First-principles data

1. rhombohedral Pb2HfTiO6 (No. 160): PBEsol (remark: doubtful) shortest distance from Pb to another atom 2.451 Å
2. rhombohedral Pb2ZrTiO6 (PZT 50/50) (No. 160): r²SCAN (remark: doubtful) shortest distance from Pb to another atom 2.458 Å